Q: What does r2SCAN+rVV10 give for Li3Au [Fm-3m, cubic]?
A: The shear modulus is 10 GPa and the Young's modulus is 28 GPa.

Q: What does r2SCAN give for BaMn3O6 [C2/m, monoclinic]?
A: The shear modulus is 74 GPa and the Young's modulus is 189 GPa.

Task: estimate the PBEsol result for Ta2Cu [I4/mcm].
Answer: shear modulus 97 GPa and Young's modulus 253 GPa

Q: What does r2SCAN give for Hf8C3N2 [C2/m]?
A: The shear modulus is 106 GPa and the Young's modulus is 266 GPa.

Q: What does r2SCAN+U+rVV10 give for HgNi2O4 [I4_1/amd, tetragonal]?
A: The shear modulus is 35 GPa and the Young's modulus is 97 GPa.

Q: What does r2SCAN give for Hf3Ge2 [P4/mbm, tetragonal]?
A: The shear modulus is 93 GPa and the Young's modulus is 230 GPa.

Q: What does r2SCAN+U give for Li12Fe4TaO3(HPO4)3(PO4)4(OH) [P1, triclinic]?
A: The shear modulus is 39 GPa and the Young's modulus is 99 GPa.

Task: estimate the r2SCAN+rVV10 result for cadmium indium sulfide [I-4, tetragonal].
Answer: shear modulus 16 GPa and Young's modulus 43 GPa

Q: What does r2SCAN give for Hf3Ta2Ge3 [P63/mcm]?
A: The shear modulus is 70 GPa and the Young's modulus is 183 GPa.

Task: estimate the r2SCAN result for MgGa2SiN4 [Pmn21].
Answer: shear modulus 113 GPa and Young's modulus 283 GPa

Q: What does r2SCAN+rVV10 give for Lu3SbO7 [Cmcm, orthorhombic]?
A: The shear modulus is 104 GPa and the Young's modulus is 263 GPa.

Task: estimate the r2SCAN result for Co2AlSn [Fm-3m].
Answer: shear modulus 83 GPa and Young's modulus 214 GPa

Q: What does r2SCAN give for TlAgTe2 [P4/nmm, tetragonal]?
A: The shear modulus is 10 GPa and the Young's modulus is 28 GPa.

Task: estimate the r2SCAN result for ZrTi5N4 [C2/m, monoclinic].
Answer: shear modulus 120 GPa and Young's modulus 304 GPa

Task: estimate the r2SCAN+U result for CaV3O8 [C2/m, monoclinic].
Answer: shear modulus 41 GPa and Young's modulus 102 GPa

Q: What does r2SCAN+rVV10 give for Pb2TeO5 [C2/c, monoclinic]?
A: The shear modulus is 37 GPa and the Young's modulus is 97 GPa.